DFT results

We ran DFT (r2SCAN) on Mn2AlB [P63/mmc] and found that its volumetric mass density is 5.05 g/cm³, its decomposition energy ΔEd (compound minus competing phases) is 203 meV/atom, its atomisation energy per atom is 4.25 eV per atom and its electronic density of states at the Fermi level N(EF) is 0.37 per eV per atom.

When monoclinic V₁₂Ag₁₁IF₇₂ [Cm] (non-spin-polarized) is calculated with DFT (r2SCAN), the volumetric mass density is 3.86 g/cm³ and the atomisation energy per atom is 4.12 eV per atom.

When tetragonal intermetallic Mn₂Co [I4/mmm] is calculated with DFT (r2SCAN), the volumetric mass density is 7.44 g/cm³, the atomisation energy per atom is 3.94 eV per atom and the electronic density of states at the Fermi level N(EF) is 0.15 per eV per atom.

We ran DFT (r2SCAN) on rhombohedral Ca₃NaSbO₆ [R-3c] and found that its volumetric mass density is 4.20 g/cm³, its decomposition energy ΔEd (compound minus competing phases) is -3 meV/atom and its atomisation energy per atom is 5.06 eV per atom.

We ran DFT (r2SCAN) on Li2TaAl5 [P4/mmm] and found that its volumetric mass density is 4.28 g/cm³, its atomisation energy per atom is 3.82 eV per atom and its electronic density of states at the Fermi level N(EF) is 0.406 per eV per atom.

When tetragonal YIrC₄N₄ [I4/m] is calculated with DFT (r2SCAN), the volumetric mass density is 3.75 g/cm³, the decomposition energy ΔEd (compound minus competing phases) is 224 meV/atom and the atomisation energy per atom is 6.38 eV per atom.

We ran DFT (r2SCAN) on tetragonal intermetallic ErScNi [I4₁/amd] and found that its volumetric mass density is 7.53 g/cm³, its decomposition energy ΔEd (compound minus competing phases) is 61 meV/atom and its electronic density of states at the Fermi level N(EF) is 0.53 per eV per atom.

We ran r2SCAN+rVV10 on trigonal Mg₁₀GeTe₁₂ [P3] and found that its volumetric mass density is 3.96 g/cm³, its decomposition energy ΔEd (compound minus competing phases) is 39 meV/atom and its atomisation energy per atom is 3.12 eV per atom.

We ran r2SCAN-L on NiAs-type PtSb [P6₃/mmc] and found that its volumetric mass density is 12.28 g/cm³ and its electronic density of states at the Fermi level N(EF) is 0.49 per eV per atom.

When orthorhombic francium praseodymium fluoride FrPrF₄ [Pnma] is calculated with r2SCAN+rVV10, the volumetric mass density is 6.79 g/cm³ and the decomposition energy ΔEd (compound minus competing phases) is -9 meV/atom.

We ran DFT (r2SCAN) on orthorhombic indium oxide [Pnma] and found that its volumetric mass density is 7.42 g/cm³, its decomposition energy ΔEd (compound minus competing phases) is 100 meV/atom and its atomisation energy per atom is 4.42 eV per atom. Experiment gives In2O3 (Ia-3) a cohesive energy of 4.46 eV per atom (heats of formation). Experiment gives In2O3 (cubic, Ia-3) a density of 7.12 g/cm³.

When V4Mn5Co [P2/m] is calculated with DFT (r2SCAN), the volumetric mass density is 7.06 g/cm³, the decomposition energy ΔEd (compound minus competing phases) is 196 meV/atom, the atomisation energy per atom is 3.98 eV per atom and the electronic density of states at the Fermi level N(EF) is 0.70 per eV per atom.

We ran r2SCAN+rVV10 on monoclinic MoCdSrBaO₆ [P2₁] and found that its volumetric mass density is 6.30 g/cm³, its decomposition energy ΔEd (compound minus competing phases) is 11 meV/atom and its atomisation energy per atom is 5.41 eV per atom.

When rhombohedral Sc₄C₂SCl [R-3m] is calculated with DFT (r2SCAN), the volumetric mass density is 3.62 g/cm³, the decomposition energy ΔEd (compound minus competing phases) is -17 meV/atom, the atomisation energy per atom is 5.94 eV per atom and the electronic density of states at the Fermi level N(EF) is 0.25 per eV per atom.

We ran r2SCAN+rVV10 on CsReSiN4 [P-3m1] and found that its volumetric mass density is 5.58 g/cm³, its decomposition energy ΔEd (compound minus competing phases) is 41 meV/atom and its atomisation energy per atom is 5.33 eV per atom.

We ran DFT (r2SCAN) on tetragonal PbLi₂GeS₄ [I-42m] and found that its volumetric mass density is 4.18 g/cm³, its decomposition energy ΔEd (compound minus competing phases) is -14 meV/atom and its atomisation energy per atom is 3.66 eV per atom. In experiments on it, the density is 4.244 g/cm³ (tetragonal, 173 K, calculated from X-ray cell).